formula & symmetry & case & functional & E$_{vac}$ − E$_{CBM}$ [eV] \\
\hline
ThRhSb & F-43m & (100) surface, ending in half a plane of Rh over ThSb, from the bulk band edges & r2SCAN+rVV10 & 3.13 \\